DFT results

formula & symmetry & functional & result \\
\hline
Cd2HgZn3Se6 & P3m1 & r²SCAN+SOC & hole effective mass mh* harmonically averaged over directions 0.238 mₑ \\
Li2AlGaS3Se & P1 & rVV10 & hole effective mass mh* harmonically averaged over directions 0.654 mₑ; mixing energy relative to Li2Ga2S3Se and Li2Al2S3Se in the C2 structure 0.682 meV/atom \\